Calculated properties

We ran DD-PBE0 on HSE06 geometries on the Ti-Si pair (TiHf–SiHf) in zircon-type HfSiO<sub>4</sub> (charge -1, spin 1/2, about Cs symmetry, nucleus: Si with 4 O at 1.62 to 1.63 Å, 3.41 Å from the atom with the most spin) and found that its integrated spin magnetization in the atom's Voronoi volume is 0.002 electrons.
We ran DD-RSH-CAM on the Mo interstitial (Mo<sub>i</sub>) in Zn<sub>4</sub>SeS<sub>3</sub> (space group P-43m) (atomically ordered alloy) (remark: a lower state may be missing; this method missed its lab check on levels) and found that its emission linewidth at 300 K for hole capture by the +1 charge state is 0.31 eV.
We ran r²SCAN+rVV10//rev-vdW-DF2 on FeRu<sub>2</sub>(CO)<sub>12</sub>(cr) (molecular crystal, space group Aea2, 4 formula units per primitive cell) (remark: the same calculation in rev-vdW-DF2 missed its lab check on differences between like compounds; melting and decomposition are ignored; a very soft mode may overstate the entropy and pressure) and found that its common logarithm of the equilibrium vapor pressure in Pa at 0 °C is -3.6, its common logarithm of the equilibrium vapor pressure in Pa at 25 °C is -1.7, its common logarithm of the equilibrium vapor pressure in Pa at 50 °C is -0.1, its common logarithm of the equilibrium vapor pressure in Pa at 100 °C is 2.4 and its T<sub>subl</sub> at p<sub>sat</sub> = 1 Torr is 367 K.
We ran LAK on r²SCAN geometries on β-Ga2O3 (C2/m) with Ta on 2.5% of the Ga sites (9.5×10²⁰ cm⁻³) (periodic array of neutral dopants, site beside 6 O, at the undoped r2SCAN lattice, site symmetry m, no spin-orbit coupling) (remark: not checked against measurements) and found that its Fermi level relative to the conduction band minimum in the rigid-band model of the undoped host with the same number of electrons is 1.024 eV and its D(E<sub>F</sub>) for rigid bands of the pure host at matched electron density is 1.7e+21 per eV per cm³.
When cyclo[C(CH)CCHCHCH] adsorbed on Si-terminated PtSi(011) (axes b < a < c) precovered with 15.8 Si per nm² (1.58 nm² cell) is calculated with RPBE//rev-vdW-DF2 (remark: the same calculation in rev-vdW-DF2 missed its lab check on clean surfaces; the surface itself rearranges; the search may have missed a lower arrangement of the layer), the E<sub>f</sub> (vs. CH<sub>4</sub>(g), H<sub>2</sub>(g)) is 8.43 eV and the change in adsorption energy relative to the clean surface (positive = weaker binding) is 0.56 eV.
When the band of the antisymmetric deformation of CH3 bonded to N (8 modes per cell) at the reacting site after the step O-SiMe3* + SiH(NMe2)3 → O-SiH(NMe2)2* + SiMe3(NMe2) (earlier: SiMe3(NMe2) binds at O-H and loses NMe2 as HNMe2) on α-cristobalite SiO<sub>2</sub>(101) slab bearing 4.9 single silanols (≡Si-OH) per square nanometer of surface (computational cell 1.6 nm² in area) is calculated with r²SCAN+rVV10 (remark: such values missed their lab check in r2SCAN+rVV10; the product may have lower forms), the mean harmonic wavenumber weighted by IR intensity is 1494 cm^-1 and the harmonic vibrational frequency upon H-to-D isotopic substitution is 1073 cm^-1.
When an O atom (neighbours In at 2.07 Å (which has 6 O), In at 2.08 Å (6 O), In at 2.09 Å (6 O)) in a-InGaZnO (In:Ga:Zn = 10:1:1) (quenched structure 6, no defects, broadening of 1 eV, energy axis shifted so the ZnO peak matches experiment) is calculated with LAK with a full core hole on r²SCAN geometries (remark: such values missed their lab check; a learned potential made the glass), the E<sub>onset</sub> (O K-edge, σ = 0.25 Mb) is 531.68 eV, the intensity-weighted mean energy of the O K-edge absorption (528–548 eV) is 538.09 eV, the position of the 1st of 2 absorption peaks at the O K edge is 533.8 eV and the O K-edge absorption peak energy (2nd of 2 peaks) is 538.1 eV.
We ran r²SCAN ΔSCF on r²SCAN+rVV10 geometries on an O atom (in C5HF6O2; bonded to C, and to Ti of the surface; one of 2 alike) of reacted hexafluoroacetylacetone (enol) (split into C5HF6O2 (on Ti) and H (on O)) on pristine rutile TiO<sub>2</sub>(110) (adsorbed at a surface density of 0.87 × 10¹⁴ per cm²) (remark: not checked against measurements; other products may be lower) and found that its O 1s XPS binding-energy shift relative to O bonded to C in gaseous 1,1,1,5,5,5-hexafluoro-2,4-pentanedione is -1.13 eV, its initial-state part of the O 1s shift (relative to O bonded to C in gaseous Hhfac) is 0.51 eV and its final-state part of the O 1s core-level shift relative to O bonded to C in gas-phase Hhfac is -1.64 eV.
We ran harmonic transition-state theory on optB88-vdW//rev-vdW-DF2 on SiF<sub>4</sub>* → SiF<sub>3</sub>* + F* on Ru/Si-terminated RuSi(110) (CsCl-type) with 3.1 Cl per nm² already adsorbed (slab area 0.97 × 10⁻¹⁴ cm² per cell) (remark: the same calculation in rev-vdW-DF2 missed its lab check on clean surfaces' barriers; DFT didn't follow the whole path) and found that its log10 of the forward rate constant in s⁻¹ at 200 °C is 2.9, its log10 of the forward rate constant in s⁻¹ at 300 °C is 4.4, its log10 of the forward rate constant in s⁻¹ at 400 °C is 5.6, its log10(k<sub>rev</sub>/s⁻¹) at 300 °C, per site at unit coverages is 0.9 and its log10 γ (reaction probability per gas-phase collision with the surface, no blocking by the layer, 300 °C) is -7.6.
When a hydroxyl's O at interstitial H (charge +1) in amorphous InGaZnO4 of low density (5.24 g/cm³) is calculated with r²SCAN with a full core hole (remark: such values missed their lab check; a learned potential made the glass; some sites aren't minima in HSE06; some sites include a lasting rearrangement of the glass), the 1σ(ΔE<sub>centroid</sub>) for O K-edge absorption over 36 sites is 0.20 eV, the defect-induced shift of the O K-edge XANES centroid for the same atom (mean of the 5 sites with 1 Ga + 1 Zn coordination) is 0.76 eV, the shift of the O K-edge absorption centroid relative to the same atom without the defect, mean over the 4 sites bonded to 2 In is 0.78 eV, the defect-induced shift of the O K-edge XANES centroid for the same atom (mean of the 6 sites with 2 In + 1 Zn coordination) is 0.77 eV, the defect-induced shift of the O K-edge XANES centroid for the same atom (mean of the 5 sites with 1 In + 1 Ga coordination) is 0.96 eV and the averaged shift in the mean absorption energy of the O K edge relative to the same atom without the defect, 3 sites bonded to 1 In, 1 Ga and 1 Zn is 0.76 eV.
When Ti on Si's site near the interface of nitrided SiO2 on the polar faces of 4H-SiC (nitrided SiO<sub>2</sub>/4H-SiC interface 1 (Si face, (0001)), 3.1 Å into the 4H-SiC) is calculated with TASK (remark: one site in one model; shallow levels aren't counted), the thermodynamically stable charge state with E<sub>F</sub> at the 4H-SiC valence band maximum is 0.00 e and the most stable charge state when E<sub>F</sub> lies at the CBM of 4H-SiC is -1 e.
We ran RPBE//r²SCAN+rVV10 on the removal of one surface atom as AlF3(g) on initially bare α-Al2O3(0001), after replacing 7.3 O per nm² by 2 F each (1.37 nm² cell) (remark: not checked against measurements; a rebuilt layer, which a real surface needn't reach; an upper bound) and found that its lowest removal energy found among the sites, with any ligands supplied by the surface is 1.42 eV.
When Sr on Hf's site next to interstitial H in HfO2 (space group Pca21) (charge 0, spin 1/2, about C1 symmetry, nucleus: O with 1 O at 2.06 Å and 4 Hf at 2.18 to 2.32 Å, 2.06 Å from the atom with the most spin) is calculated with DD-PBE0 on HSE06 geometries (remark: this charge is never the stable one; the electron may be partly the host's own), the ¹⁷O A<sub>iso</sub> is -75.6 MHz, the anisotropic ¹⁷O hyperfine coupling constant b (A∥ = a + 2b) is -59.7 MHz, the ¹⁷O NQCC is -5.55 MHz and the integrated spin magnetization in the atom's Voronoi volume is 0.361 electrons.
We ran r²SCAN+rVV10 on a single Bi atom adsorbed on Os(0001) and found that its nearest-neighbor Os distance at the lowest-energy site is 2.77 Å, its height h at the preferred adsorption site, above the top atom of the clean surface is 2.26 Å, its atoms-in-molecules (AIM) charge at the lowest-energy site is 0.37 e, its Hirshfeld spin moment (absolute value) of the adsorbed atom at its global-minimum adsorption site is 0.00 μB and its energy in the hcp hollow less that in the fcc hollow is -0.050 eV.
We ran r2SCAN on the S-B pair (SC–BC) in 4H-SiC (4H polytype, charge -1, on the C site with 4 Si at 1.88 to 1.90 Å and the C site with 4 Si at 1.89 Å, atom: S with 4 Si at 2.14 to 2.46 Å, part of the defect) and found that its net Bader charge on S in the ground state is -1.55 e.
We ran r²SCAN ΔSCF on r²SCAN+rVV10 geometries on a surface Pd atom (bonded to 9 Pd, and to C of the adsorbate; 0.1 Å above the adsorbate-free surface's top heavy atom) beside intact adsorbed hexafluoroacetylacetone (enol) on bare Pd(111) slab (adsorbed at a surface density of 0.95 × 10¹⁴ per cm²) (remark: its lab check passed, but had no case like this) and found that its Pd 3d5/2 binding energy (referenced to the Fermi level, calibrated to one measured line) is 335.73 eV, its Pd 3d5/2 relative binding energy (substrate line set to zero) is 0.64 eV, its Pd 3d5/2 XPS shift due to initial-state effects, measured from the substrate's own peak is 0.10 eV and its screening component of the substrate-referenced palladium 3d5/2 binding-energy shift is 0.54 eV.
When the Hf-Ca pair (HfAl–CaAl) in wurtzite AlN (charge +1, spin 1/2, about C1 symmetry, nucleus: Al with 4 N at 1.85 to 1.90 Å, 1.9 Å from the atom with the most spin, the lower in isotropic coupling's size of 2 such) is calculated with HSE06 (remark: the isotropic part lacks core polarization), the smallest-magnitude principal value of the ²⁷Al hyperfine tensor is -25.6 MHz, the ²⁷Al principal hyperfine constant A<sub>ii</sub> (middle in magnitude) is -27.5 MHz and the largest-magnitude principal value of the ²⁷Al hyperfine tensor is -28.3 MHz.
We ran LDA on rescaled PBEsol geometries on the open [11-2] step on the (111) surface of Ni (space group Fm-3m) (vicinal model: unreconstructed (354), single-height steps, terrace width = 9.8 Å) (remark: the same calculation in r2SCAN+rVV10 missed its lab check) and found that its ledge formation energy per edge repeat unit is 903 meV and its step line energy is 215.3 meV/Å.
We ran PBEsol on HSE06 geometries on Zn on Ga's site next to Zn on Ga's site in zinc-blende GaP (space group F-43m) (charge -1, spin 1/2, about C2v symmetry, nucleus: Ga with 4 P at 2.34 to 2.37 Å, 4.5 Å from the atom with the most spin, mean of 4 alike) (remark: probably depends on the cell's size) and found that its integrated spin magnetization in the atom's Voronoi volume is 0.001 electrons.
When the reaction O-H* + In(NMe2)3 → O-In(NMe2)2* + HNMe2 (first ligand exchange) on hydroxylated β-Ga<sub>2</sub>O<sub>3</sub>(010) surface (5.8 terminal OH nm⁻², 5.8 bridging OH nm⁻²) (slab model with a 1.37 nm² lateral cell) is calculated with transition-state theory on ωB97M-V//r²SCAN+rVV10 (remark: r2SCAN+rVV10 missed its lab check on barriers; a barrierless path may exist; a more strongly bound state lies off this path), the log10 k (s⁻¹) for barrier crossing from the adsorbed state, 100 °C is 9.1, the log10 k (s⁻¹) for barrier crossing from the adsorbed state, 200 °C is 10.0, the log10 k (s⁻¹) for barrier crossing from the adsorbed state, 300 °C is 10.6 and the log10 k (s⁻¹) for barrier crossing from the adsorbed state, 400 °C is 11.0.
When O on As's site next to interstitial H in zinc-blende GaAs (space group F-43m) (charge +1, spin 1/2, about Cs symmetry, nucleus: As with 4 Ga at 2.45 Å, 6.09 Å from the atom with the most spin, mean of 2 alike) is calculated with DD-PBE0 on HSE06 geometries (remark: this charge is never the stable one; the isotropic part lacks core polarization), the ⁷⁵As isotropic hyperfine coupling constant a<sub>iso</sub> is 33.3 MHz and the axial component T of the As-75 hyperfine tensor (A∥ = a<sub>iso</sub> + 2T) is 6.28 MHz.
When Ru at the Σ3 (112)[1-10] symmetric tilt grain boundary in fcc Ir (substituting for Ir 1.4 Å from the boundary plane, one solute atom per 0.72 nm²) is calculated with r2SCAN (remark: this method missed its lab check), the dopant or impurity segregation energy, bulk Ir substitutional site as zero (negative if trapped) is 0.08 eV.
When an F atom (in C5H2F6O2; bonded to C; F-C 1.33 Å; one of 3 alike) of reacted hexafluoroacetylacetone (enol) (inserted into a surface Si-Si bond) on Si(100)-(2×1), with one F on each dimer atom (coverage 0.85 per nm²) is calculated with r²SCAN on r²SCAN+rVV10 geometries (remark: other products may be lower), the net Bader charge of the fluorine atom in the ground state is -0.66 e, the Bader charge of F with the core hole (hole charge included) is 0.07 e, the Bader electron gain ΔN of the adsorbate in response to core ionization (overestimates the transferred charge) is 0.15 and the CLS_max − CLS_min for F 1s over like atoms (initial state) is 0.24 eV.
When a P-on-Zn substitution (PZn) in MgZnSe<sub>2</sub> (space group P-4m2) (atomically ordered alloy) is calculated with HSE06 (remark: a charge may not be stable; the host's gap may be too narrow), the ε(3+/2+) − E<sub>v</sub> is 0.45 eV, the E<sub>c</sub> − ε(3+/2+) is 2.49 eV, the ε(2+/1+) − E<sub>v</sub> is 0.61 eV, the E<sub>c</sub> − ε(2+/1+) is 2.33 eV, the ε(1-/2-) − E<sub>v</sub> is 2.80 eV and the E<sub>c</sub> − ε(1-/2-) is 0.14 eV.
We ran PBEsol ΔSCF on r²SCAN+rVV10 geometries on a C atom (in C5H5; bonded to H and 2 C, and to Pt of the surface; one of 3 alike) of the adsorbed product of the step RuCp2 → Ru(C5H5)* + C5H5* on Pt(111)-(2×2) with 0.25 ML of O in fcc sites (adsorbed at a surface density of 0.94 × 10¹⁴ per cm²) (remark: its lab check passed, but had no case like this; the program warned about the relaxation's electronic state; the product may have lower forms) and found that its C 1s binding energy (referenced to the Fermi level, calibrated to one measured line) is 283.88 eV.
When a freestanding 1.84-nm-thick (001)-oriented thin film of PdSi (space group Pnma) (24 atomic planes, Si termination top and bottom, bulk-truncated d<sub>12</sub>(Si–Pd) = 0.73 Å, 300 K, I ∥ [010]) is calculated with r2SCAN (remark: not checked against measurements), the ballistic electrical conductance per unit transverse length is 11.2 G₀/nm, the Sharvin conductance per unit area is 0.473 ×10¹⁵ S/m², the specific ballistic conductance (G/A) divided by its bulk value is 0.962 and the conductivity normalised by its bulk value at the same constant τ is 0.785.
When the gas-phase reaction VOCl<sub>3</sub> + HN(CH<sub>3</sub>)<sub>2</sub> → VO(N(CH<sub>3</sub>)<sub>2</sub>)Cl<sub>2</sub> + HCl is calculated with ωB97X-D3(BJ), the ΔS<sub>rxn</sub> at 298 K and 1 bar is -17.7 J/(mol K) and the zero-point vibrational energy contribution to the heat of reaction is -12.0 kJ mol⁻¹.
We ran r2SCAN on InAs (space group F-43m) (in compression along [111], other stresses relaxed) (remark: past the first instability in r2SCAN; on a coarse k-mesh that may miss the band edges) and found that its band gap at the r2SCAN maximum stress is 0.00 eV.
We ran r²SCAN+rVV10//rev-vdW-DF2 on the reaction WCl<sub>6</sub>(g) + 3/2 N<sub>2</sub>H<sub>4</sub>(g) → W(s) + 3/2 N<sub>2</sub>(g) + 6 HCl(g) (remark: this method missed its lab check, putting depositions too far uphill) and found that its ΔE<sub>el</sub> for the reaction is 1.06 eV, its free energy of reaction, ΔG<sub>r</sub>, at 200 °C and a partial pressure of 1 bar for each gas is -3.02 eV, its free energy of reaction, ΔG<sub>r</sub>, at 300 °C and a partial pressure of 1 bar for each gas is -3.72 eV and its free energy of reaction, ΔG<sub>r</sub>, at 400 °C and a partial pressure of 1 bar for each gas is -4.42 eV.
We ran ωB97M-V/C-PCM//B3LYP-D4 on the aqueous cleavage of the Si-O bond of Si(OH)3-OB(OH)3⁻ (a cluster model of borosilicate glass) by H2PO4⁻ (3 further explicit waters, etchant at 1 mol/L, an alternative to the lowest path found, associative path) (remark: this method missed its lab check; continuum solvation is poor at so high a charge) and found that its largest free energy barrier at 25 °C measured from the reactants or any preceding minimum is 61.4 kJ mol⁻¹.
We ran r2SCAN on an O atom (bonded to 2 In and 1 Ga; 3.52 Å from the defect) at interstitial H (charge -1; as H on metal; nearest metals Ga at 1.6 Å, Zn at 2.6 Å, Ga at 2.8 Å, Zn at 2.9 Å and In at 3.0 Å) in amorphous In-Ga-Zn oxide (In:Ga:Zn = 1:2:1) (remark: not checked against measurements; a learned potential made the glass; usually not the lowest form at this charge; includes a lasting rearrangement of the glass; without the cell's charged background, about 0.2 eV higher per unit of positive charge; with the core hole its sign may differ) and found that its initial-state chemical shift of the O 1s binding energy from its mean in the defect-free film is -0.23 eV and its initial-state contribution to the O 1s binding energy shift, referenced to the same atom with no defect present is 0.05 eV.
When MoF<sub>6</sub>* dissociation into MoF<sub>5</sub>* and F* on Si-terminated Mo<sub>3</sub>Si(110) with 17.7 preadsorbed Mo atoms per nm² (slab area 1.35 × 10⁻¹⁴ cm² per cell) is calculated with harmonic transition-state theory on optB88-vdW//rev-vdW-DF2 (remark: the same calculation in rev-vdW-DF2 missed its lab check on clean surfaces' barriers; no saddle, as the path falls straight to the products; may be too fast, as any rise to the separated fragments isn't counted), the log10 of the fraction of gas-phase collisions with the surface that lead to reaction at 300 °C is 0.0.